First-principles data

formula	system	functional	remark	result
Y_Hf + V_O complex at the (100)-plane 180° domain wall in Pca2₁ orthorhombic HfO2	tetragonal order retained and polar layers in registry across the DW, defect charge +1, sites (0.5, 0, 0.5) and (0.25, -0.25, 0.25) of the nonpolar reference cell, O site coordination 3, 1 pair/51 Å² of DW, DW propagation by intra-tetrahedral O displacement	PBEsol on r2SCAN+rVV10 geometries	not checked against measurements; the wall slides freely from some places; the fixed cell favours places midway through a step; depends on the cell's width; uncorrected for its images' field, which can attract the wall	overall energy barrier for the domain wall to pass the defect, easier direction 0.801 eV; overall DW propagation barrier across the defect site (harder direction) 1.027 eV
associated pair of B-on-Al and Sc-on-Al defects in wurtzite AlN, located at the 180° domain wall with wall plane (21-30)	IDB* inversion domain boundary, kinks every 2½ unit cells, wall step by motion of these kinks, defect charge 0, positions (0.333, 0.667, 0) and (-0.667, -0.333, 0) in units of the nonpolar parent's lattice vectors, 1 defect per 82 Å² of wall	r2SCAN+rVV10	not checked against measurements	overall energy barrier for the domain wall to pass the defect, easier direction 1.286 eV; overall DW propagation barrier across the defect site (harder direction) 1.286 eV; ΔE‡ for motion of the undefected domain wall, same area of wall 1.025 eV
Al_Zr + V_O complex at the (100)-plane 180° domain wall in Pca2₁ orthorhombic ZrO2	with the tetragonal pattern reversed and the polar layers in register, charge +1, defect at (0, 0, 0) and (-0.25, -0.25, 0.25) of the non-polar parent's cell, 3-fold O site, one defect per 51 Å² of wall, wall moving with oxygen crossing the cation plane	HSE06 on r2SCAN+rVV10 geometries	not checked against measurements; the wall slides freely from some places; uncorrected for its images' field, which can attract the wall	overall energy barrier for the domain wall to pass the defect, easier direction 0.812 eV; overall DW propagation barrier across the defect site (harder direction) 1.011 eV
Y in place of Hf paired with a vacancy of O at the 180° domain wall on (010) in polar orthorhombic (Pca21) Hf0.5Zr0.5O2	with the tetragonal pattern kept and the polar layers in register, cations ordered in planes that alternate along c, charge +1, defect at (0, 0, 0) and (-0.25, -0.25, 0.25) of the non-polar parent's cell, 3-fold O site, one defect per 53 Å² of wall, wall moving with oxygen staying in its cation tetrahedron	r2SCAN on r2SCAN+rVV10 geometries	not checked against measurements; the wall slides freely from some places; only estimated from the clean wall's barrier; uncorrected for its images' field, which can attract the wall	overall energy barrier for the domain wall to pass the defect, easier direction 1.230 eV; overall DW propagation barrier across the defect site (harder direction) 1.305 eV
(Sc_Al, V_N) defect pair at the 180° domain wall parallel to (10-10) in hexagonal wurtzite AlN	zigzag IDB*, defect charge +1 e, positions (0.333, 0.667, 0) and (-0.333, 0.333, 0) in fractions of the non-polar parent unit cell, 1 defect/185 Å² of domain wall, wall constrained to stay flat while moving	r2SCAN+rVV10	not checked against measurements; the path didn't fully converge; uncorrected for its images' field, which can attract the wall	overall energy barrier for the domain wall to pass the defect, easier direction 6.378 eV; overall DW propagation barrier across the defect site (harder direction) 6.384 eV
Si replacing a host Hf atom at the head-to-tail 90° domain wall lying in the (011) plane of orthorhombic HfO2 (Pca2_1, No. 29)	twin law (a,c,b) exchanging the b and c axes, defect in the 0 charge state at (0.5, 0.5, 0) of the nonpolar parent structure, one every 74 Å² of wall, wall migration path keeping each O in its own cation tetrahedron	LDA on r2SCAN+rVV10 geometries	not checked against measurements; the wall slides freely from some places; only estimated from the clean wall's barrier	overall energy barrier for the domain wall to pass the defect, easier direction 0.797 eV; overall DW propagation barrier across the defect site (harder direction) 0.826 eV
Al_Hf + V_O complex at the (010)-plane 180° domain wall in Pca2₁ orthorhombic HfO2	tetragonal order retained and polar layers in registry across the DW, defect charge +1, sites (0, 0, 0) and (0.25, -0.25, 0.25) of the nonpolar reference cell, O site coordination 3, 1 pair/53 Å² of DW, DW propagation by intra-tetrahedral O displacement	r2SCAN+rVV10	not checked against measurements; the defect partly reverses its neighbours; the wall slides freely from some places; only estimated from the clean wall's barrier; uncorrected for its images' field, which can attract the wall	overall energy barrier for the domain wall to pass the defect, easier direction 0.664 eV; overall DW propagation barrier across the defect site (harder direction) 1.359 eV
Al_Hf + V_O complex at the (010)-plane 180° domain wall in Pca2₁ orthorhombic Hf0.5Zr0.5O2	Pbca-like wall with tetragonal mode reversed and polar layers in registry, layered cation order along c, q = +1, defect pair at (0, 0, 0) and (0.25, -0.25, -0.25) in the nonpolar parent cell, 3-fold coordinated O site, one pair per 53 Å² of wall, wall motion with O passing through the cation plane	r2SCAN+rVV10	not checked against measurements; a well on the path isn't counted; uncorrected for its images' field, which can attract the wall	overall energy barrier for the domain wall to pass the defect, easier direction 0.954 eV; overall DW propagation barrier across the defect site (harder direction) 1.668 eV
a vacancy of O at the 180° domain wall on (010) in polar orthorhombic (Pca21) Hf0.5Zr0.5O2	with the tetragonal pattern kept and the polar layers in register, cations ordered in planes that alternate along c, charge +2, defect at (0.25, 0.75, 0.25) of the non-polar parent's cell, 3-fold O site, one defect per 53 Å² of wall, wall moving with oxygen staying in its cation tetrahedron	r2SCAN+rVV10	not checked against measurements; the wall slides freely from some places; uncorrected for its images' field, which can attract the wall	overall energy barrier for the domain wall to pass the defect, easier direction 0.725 eV; overall DW propagation barrier across the defect site (harder direction) 0.734 eV